{"compound": "Si substituting for Al at the Σ5 (310)[001] symmetric tilt grain boundary in IrAl with the CsCl structure", "system": "most stable site, one solute atom per 0.85 nm²", "method": "r2SCAN meta-GGA", "shortest Si-Ir distance from the solute [Å]": 2.42, "shortest Si-Al distance from the solute [Å]": 3.00, "Bader charge of the Si solute [e]": 1.38, "Voronoi volume of the Si solute [Å³]": 12.9}